Simulation summary

* Hf4Al3 (P6/mmm): r2SCAN meta-GGA ρ 9.94 g cm⁻³, signed distance to the hull of all other phases (positive above) -44 meV atom⁻¹, cohesive energy (E_coh) 5.67 eV/atom, total DOS at the Fermi energy 0.33 per eV per atom [lab value: density 9.844 g/cm³ (X-ray)]
* chalcopyrite-type ZnSnP2: HSE06 hybrid DFT calculated band-gap energy 1.73 eV [lab value: band gap 1.66 eV (chalcopyrite, at Γ)]
* rhombohedral PbSiF6 (R-3m, #166): HSE06 hybrid DFT calculated band-gap energy 7.69 eV
* (20-1) monoclinic Y2PtSi2 surface (C2/m, #12): r2SCAN meta-GGA E_surf 1.02 J m⁻²